Calculated properties

Calculations on the elementary step RhCl(CO)2* → RhCl(CO)* + CO* on Rh(211) at an H precoverage of 11.2 nm⁻² (1.07 nm² cell) with optB88-vdW//rev-vdW-DF2 (remark: the same calculation in rev-vdW-DF2 missed its lab check on clean surfaces' barriers; the barrier may be too high, as the path starts above the reactants' lowest state; any barrier to entering the layer is left out) yield an energy of the transition state relative to the gas-phase reactant of -3.31 eV.
Calculations on SiH2I2 on Ni/Si-terminated NiSi(111) in the presence of preadsorbed iodine (5.2 × 10¹⁴ atoms/cm²) (1.16 nm² cell) with rev-vdW-DF2 (remark: this method missed its lab check on clean surfaces; it may split as it lands) yield an adsorption energy (negative if bound) of -0.42 eV.
With r2SCAN ΔSCF on HSE06 geometries, we obtain for an O atom (bonded to 1 H at 0.96 Å and 2 Al at 1.79 to 1.81 Å; bonded to the added H; 4.3 Å into the amorphous Al2O3 from the interface) at an O vacancy with added 2 H (charge +2; 1.4 Å into the amorphous Al2O3 from the interface) in a stack of amorphous Al2O3 film on amorphous InGaZn4O7 (remark: atoms' shifts narrowly missed their lab check; one small model of the interface; includes a wider rearrangement of the stack) a core-level O 1s binding-energy shift (relative to the mean line inside the amorphous Al2O3 without the defect) of 1.84 eV.
With LAK ΔSCF on r2SCAN geometries, we obtain for an O atom (neighbours Zn at 1.92 Å (which has 4 O), Zn at 1.93 Å (4 O), In at 2.06 Å (5 O), Zn at 2.32 Å (4 O); 3.52 Å from the defect) at an O vacancy (charge +2; the missing O was bonded to 2 In and 1 Zn; nearest metals In at 2.4 Å, In at 2.4 Å, Zn at 2.7 Å, Zn at 3.0 Å and Zn at 3.4 Å) in amorphous In-Zn oxide (In:Zn = 1:3) (remark: not checked against measurements; a learned potential made the glass; without the cell's charged background, about 0.2 eV higher per unit of positive charge) a core-level O 1s binding-energy shift (relative to its element's mean in the defect-free film) of 0.00 eV.
Calculations on a Zn atom (neighbours O at 1.92, 1.93, 1.94 and 2.05 Å; nearest metal Ga at 2.97 Å) in amorphous Ga-Zn oxide (Ga:Zn = 2:1) (defect-free, quenched sample 8) with r2SCAN ΔSCF (remark: not checked against measurements; a learned potential made the glass) yield a core-level Zn 2p binding-energy shift (relative to its element's mean in the defect-free film) of -0.14 eV.
Calculations on an O atom (bonded to 1 In, 1 Ga and 1 Zn; 2.62 Å from the defect) at an O vacancy holding one H (charge -1; as H on metal; the missing O was bonded to 1 In, 2 Ga and 1 Zn; nearest metals Ga at 1.5 Å, Zn at 1.7 Å, In at 2.4 Å, Ga at 2.5 Å and Ga at 2.9 Å) in InGaZnO4 in the amorphous phase with HSE06 on r2SCAN geometries (remark: such values missed their lab check; a learned potential made the glass; it may ionize in a larger cell; metals trap two of the electrons, and in HSE06 such forms are almost never as stable as charge +1) yield a quadrupole coupling C_Q of ¹⁷O of 5.61 MHz.
Calculations on the Si-O bond-breaking step in wet etching of Hf silicate by aqueous HF2⁻ (cluster model Si(OH)3-OHf(OH)3) (3 further explicit waters, etchant at 1 mol/L, associative path) with B3LYP-D4/C-PCM (remark: this method missed its lab check; the metal has fewer neighbors than in many solids, so may react far more easily than its film; the metal may hold too few waters; forms with a further bridge, which can be much lower, were left out) yield a Gibbs energy rise at 25 °C (between the two points that set ωB97M-V's barrier) of 77.3 kJ/mol.
With r2SCAN on HSE06 geometries, we obtain for Cu_{Mg} in magnesium oxide (Fm-3m) (charge 0, spin 1/2, about D4h symmetry, nucleus: O with 5 Mg at 2.06 to 2.10 Å and 1 Cu at 2.16 Å, 2.16 Å from the atom with the most spin, mean of 4 alike) (remark: in a test radical the isotropic part was over 25% off the all-electron value) an isotropic ¹⁷O hyperfine coupling a of -10.3 MHz and an axial ¹⁷O hyperfine coupling b (A∥ = a + 2b) of -5.57 MHz.
With HISS, we obtain for N-decorated O vacancy near the interface of amorphous SiO2 on amorphous InGaZnO4 (interface model 2) (0.5 Å into the amorphous InGaZnO4 from interface 1) (remark: one site in one model; one charge is only metastable; includes a wider rearrangement of the stack; an unsure charge correction; the same calculation in HSE06 missed its lab check) a transition level above valence band of amorphous InGaZnO4 (+4/+3) of 4.74 eV.
With DD-RSH-CAM, we obtain for interstitial Mo in cubic Sc2O3 (Ia-3) (remark: a lower state may be missing; a further charge may be stable; this method missed its lab check) a highest stable charge of 6 e and a lowest stable charge of 0.00 e.
Calculations on Si_{Y} in cubic yttrium oxide (charge +2, spin 1/2, on the Y site with 6 O at a mean 2.28 Å, about C1 symmetry, nucleus: Y with 6 O at 2.21 to 2.48 Å, 2.23 Å from the atom with the most spin) with PBEsol on HSE06 geometries yield a net spin on the atom (in its Voronoi cell) of -0.011 electrons.
With RPBE//rev-vdW-DF2, we obtain for the reaction SiH3CH3* → CH3* + SiH3* on Si-terminated PtSi(011) (axes b < a < c) precovered with 6.3 Cl per nm² (1.58 nm² cell) (remark: only an estimate, as no saddle converged; it binds differently on the clean surface) an energy of the transition state less that on the clean surface, both relative to the gas of 1.49 eV.
With DFT (PBEsol), we obtain for the band of the O-H stretch of weakly hydrogen-bonded OH bonded to Si (one mode per cell) at the reacting site after the step Y-O-H* + HfCl4 → Y-O-HfCl3* + HCl (earlier: YCp3 binds at O-H and loses Cp as CpH, then H2O replaces the grafted group's Cp with OH, releasing CpH (twice)) on alpha-cristobalite SiO2 (101) surface carrying 4.9 × 10¹⁴ single silanols/cm² (1.6 nm² cell) (remark: another conformer than in r2SCAN+rVV10; one OH had gained or lost an atom beforehand, which the equation doesn't show; the product may have lower forms) a mean length of the stretching bonds of 0.980 Å.
Calculations on a Zn atom (bonded to 5 O at 2.00 to 2.17 Å) in amorphous oxide of In and Zn in the atomic ratio 1:5 (defect-free, quenched sample 3) with DFT (r2SCAN) (remark: such values missed their lab check; a learned potential made the glass) yield a quadrupole coupling C_Q of ⁶⁷Zn of 18.6 MHz and a field-gradient asymmetry η of 0.67.
Calculations on Co_{i} in β-silicon carbide (charge +1, 2 unpaired electrons, no free-carrier scattering, 1e20 defects/cm³) with r2SCAN + T-matrix and Boltzmann transport (remark: this method missed its lab check on dopants that give free carriers; the defect's scattering is probably a little low; leaves out scattering by the defect's spin or reorientation; may not be converged in the phonon mesh) yield a reduction of the lattice thermal conductivity at 300 K of 59 % and an added thermal resistivity at 300 K of 2.9 m K/kW.
Calculations on SiC (polytype 3C, space group F-43m, dopant V, Si-site dopant occupancy 6.25%, concentration 3.0×10²¹ cm⁻³) (periodic array of neutral dopants, at the undoped r2SCAN lattice, site symmetry -42m, no spin-orbit coupling) with TASK on r2SCAN geometries (remark: not checked against measurements; another form is close in energy, and other methods may prefer it) yield a share of the conduction band edge on V of 14 % and a spin splitting of the conduction band edge (minority minus majority) of 0.075 eV.
With DFT (r2SCAN), we obtain for the (Fe_{Ga} + Be_{i}) complex in wurtzite gallium nitride (P6_3mc) (charge +2, Cs symmetry, local vibrational mode: the highest of 5) an isotope shift of the harmonic wavenumber (¹⁵N in place of ¹⁴N at an N 1.66 Å from the defect's Be) of -4.5 cm-1.
Calculations on interstitial hydrogen close to the interface of a HfO2/SiO2 bilayer on (001)-oriented Si0.75Ge0.25 biaxially strained to the Si lattice constant (1.4 Å into the amorphous SiO2 from interface 1, the upper (001) face of Si0.75Ge0.25 against SiO2, bonded to 2 Si at charge +1, bonded to 1 Si at charge -1) with hybrid DFT (HSE06) (remark: one site in one model; its rebonding leaves an atom further out short of a bond) yield a net spin moment (charge state 0) of 1 μB, a length of the H atom's shortest bond, to Si (charge state 0) of 1.487 Å, an intrinsic atomic orbital (IAO) charge of the H atom (charge state 0) of -0.16 e and a largest Hirshfeld spin of one atom, on Si (charge state 0) of 0.48 μB.
Calculations on germanium atoms randomly occupying tantalum lattice sites in tantalum (Im-3m) (6.0 per 100 lattice sites, atoms at rest, averaged over directions) with r2SCAN + Kubo-Greenwood on PBEsol geometries yield a residual resistivity of 35.4 μΩ cm and a residual resistivity per defect concentration of 5.9 μΩ cm per % of sites.
With DFT (r2SCAN), we obtain for diamond-structure Si (Fd-3m) in which V replaces 0.781% of the atoms (N_V = 3.9×10²⁰ cm⁻³) (periodic array of neutral dopants, at the undoped r2SCAN lattice, no spin-orbit coupling) (remark: not checked against measurements; its carriers are neither clearly free nor bound) a mean energy of the majority-spin V d level in the valence band (above the valence band edge) of -0.31 eV, a bottom of the majority-spin V d level in the valence band (above the valence band edge) of -1.10 eV, a top of the majority-spin V d level in the valence band (above the valence band edge) of -0.11 eV, a filling of the majority-spin V d level in the valence band of 98 % and a share on V of the majority-spin V d level in the valence band of 64 %.
Calculations on the ligand transfer O* + MoF6 → O-MoF5* + F*, which hands F to a top In atom (originally bonded to 5 O) on bare bixbyite-type In2O3(111) (1.78 nm² cell) with transition-state theory on HSE06-D3(BJ)//r2SCAN+rVV10 (remark: not checked against measurements; a higher saddle may lie on the way; the ligand ends on another atom) yield a log10 of the rate constant of crossing the barrier in s⁻¹ (from the adsorbed state, 150 °C) of 11.1, a log10 of the rate constant of crossing the barrier in s⁻¹ (from the adsorbed state, 250 °C) of 11.6 and a log10 of the rate constant of crossing the barrier in s⁻¹ (from the adsorbed state, 350 °C) of 11.9.
With r2SCAN on r2SCAN+rVV10 geometries, we obtain for a free film of brookite (Pbca) TiO2 (with water at a chemical potential of -1.0 eV from a free molecule's energy at 0 K, from bulk and surface energies alone) (remark: the same calculation in r2SCAN+rVV10 missed its lab check; probably wrong, as the bulk phases come out in the wrong order) a thickness above which it is more stable than the rutile (P42/mnm) phase (at that phase's density) of 2.0 nm.
Calculations on fluorite CoSi2 Σ9 (221)[1-10] symmetric tilt grain boundary with Cu replacing Co (2.36 solute atoms per nm²) with PBEsol + Landauer transport (remark: the same calculation in r2SCAN missed its lab check on pure metals' clean boundaries; may not be converged) yield a specific resistance added to the clean boundary's of 0.060 fΩ m², a specific resistance of 1.96 fΩ m², a mean electron reflection probability of 61.6 % and a Landauer conductance per area of 0.3148 ×10¹⁵ S/m².
Calculations on Co on Al's site at the threading edge (a-type) dislocation in AlN (P63mc) (Burgers vector 1/3⟨11-20⟩, line along [0001], glide plane (1-100), core structure: 4 ring, one defect per 10.0 Å of line) with HSE06 on r2SCAN geometries (remark: not checked against measurements) yield a transition level above the bulk valence band (-1/-2, in the bulk) of 5.55 eV.
Calculations on a PbTiO3(001) thin-film capacitor (polar tetragonal P4mm phase) with Co-terminated CoAl(001) electrodes at zero bias (short circuit) (16 cation planes thick, ending in TiO2 below and PbO above, CsCl-type CoAl strained to fit the film, abrupt single-domain model) with RPBE on r2SCAN+rVV10 geometries (remark: not checked against measurements) yield an energy difference between the polarities (polarized up minus down) of -0.06 J/m².
With HISS, we obtain for V_O–H complex near the a-La2O3/a-SiO2 interface (3.1 Å into the amorphous La2O3 from interface 1) (remark: one site in one model; shallow levels aren't counted; the passivant doesn't stay bonded at the defect; includes a wider rearrangement of the stack) a stable charge with the Fermi level at the VBM of amorphous La2O3 of 3 e and a stable charge with the Fermi level at the CBM of amorphous La2O3 of -1 e.
Calculations on the gas-phase ion-pair formation e⁻ + CrO2Et2 → CrO2Et⁻ (rearranged) + C2H5⁺ + e⁻ with B2GP-PLYP-D3(BJ)//ωB97X-D3(BJ) (remark: not checked against measurements; the double hybrid and the other functionals disagree) yield a thermochemical threshold energy at 0 K of 8.88 eV.
With DFT (PBEsol), we obtain for Hf0.5Zr0.5O2 + 3.12 at.% Sr (cation basis), orthorhombic Pbca, antipolar, with 1.56% of O sites empty to balance the dopant charge (clamped to the polar phase's (111) plane at -3% biaxial strain, in its own lowest orientation, one quasi-random Zr16Hf15SrO63 cell) (remark: not checked against measurements) an energy relative to the polar Pca21 film of -26.1 meV per formula unit.
With ωB97X-D3(BJ), we obtain for Rh(hfac)(CO) + CH3OH → RhH(CH3O)(hfac)(CO) (gas phase, oxidative addition) (hfac: hexafluoroacetylacetonate) a reaction entropy at 298 K and 1 bar of -171.2 J/(mol K) and a zero-point contribution to the reaction enthalpy of -0.8 kJ/mol.
With DD-PBE0 on HSE06 geometries, we obtain for Ti_{i} in cubic gallium arsenide (charge +2, spin 1, about C3v symmetry, nucleus: Ga with 4 As at 2.44 to 2.49 Å, 4.7 Å from the atom with the most spin, mean of 6 alike) a net spin on the atom (in its Voronoi cell) of 0.005 electrons.
With HSE06 ΔSCF on r2SCAN geometries, we obtain for a Zn atom (neighbours O at 1.90, 1.99 and 2.00 Å; H at 1.68 Å; nearest metal Zn at 2.56 Å; 1.68 Å from the defect) at interstitial H (charge -1; as H on metal; nearest metals Zn at 1.7 Å, Zn at 1.7 Å, Zn at 2.6 Å, Ga at 2.7 Å and Zn at 2.7 Å) in amorphous oxide of Ga and Zn in the atomic ratio 1:2 (remark: not checked against measurements; a learned potential made the glass; usually not the lowest form at this charge; without the cell's charged background, about 0.2 eV higher per unit of positive charge) a core-level Zn 2p binding-energy shift (relative to its element's mean in the defect-free film) of 0.00 eV.
With DFT (r2SCAN), we obtain for an O atom (bonded to 1 In and 2 Ga at 1.82 to 2.27 Å) in amorphous In-Ga oxide (In:Ga = 1:1) (defect-free, quenched sample 6) (remark: such values missed their lab check; a learned potential made the glass) a quadrupole coupling C_Q of ¹⁷O of -3.96 MHz and a field-gradient asymmetry η of 0.86.